Q: What does r2SCAN give for Cd5S3Te2 (Cm)?
A: The lattice parameter along the a axis is 7.524 Å, the length of lattice vector b is 4.344 Å and the lattice parameter c is 17.96 Å.

Q: What does HISS give for a freestanding sheet of ordered NbMoS1.5Se2.5 (Cm) (thickness 1 layer)?
A: The calculated minimum direct band gap is 0.650 eV.